{"compound": "GaScY2N4", "space_group": "Pmmm", "method": "PET-MAD-S 1.6 (machine-learned potential)", "bulk modulus [GPa]": 169}
{"compound": "KHg2F5", "space_group": "Immm", "method": "PET-MAD-S 1.6 (machine-learned potential)", "bulk modulus [GPa]": 53}
{"compound": "WBa3N3", "space_group": "Cmcm", "method": "MACE-MPA-0 (machine-learned potential)", "bulk modulus [GPa]": 45}
{"compound": "K2Zr2O5", "space_group": "C2/m", "method": "MACE-MPA-0 (machine-learned potential)", "bulk modulus [GPa]": 47}
{"compound": "TiMo", "space_group": "Pmmn", "method": "DFT-HSE06", "bulk modulus [GPa]": 187}
{"compound": "Ba5In", "space_group": "P4/mmm", "method": "PET-OMat-S (machine-learned potential)", "bulk modulus [GPa]": 10}
{"compound": "PbO", "space_group": "Fm-3m", "experiment": "PbO (phase not stated): bulk modulus = 23.1 GPa", "method": "DFT-r2SCAN", "bulk modulus [GPa]": 100}
{"compound": "Ag5Hf", "space_group": "P4/mmm", "method": "MACE-MPA-0 (machine-learned potential)", "bulk modulus [GPa]": 87}
{"compound": "Ir6CoRu", "space_group": "P4/mmm", "method": "PET-OMat-S (machine-learned potential)", "bulk modulus [GPa]": 297}
{"compound": "ZrAl2PbO6", "space_group": "Amm2", "method": "DFT-PBEsol", "bulk modulus [GPa]": 153}
{"compound": "Fe3Mn5", "space_group": "Cmmm", "method": "DFT-PBEsol", "remark": "doubtful", "bulk modulus [GPa]": 228}
{"compound": "Zr2Mo2S5Te3", "space_group": "P3m1", "method": "rVV10", "bulk modulus [GPa]": 42}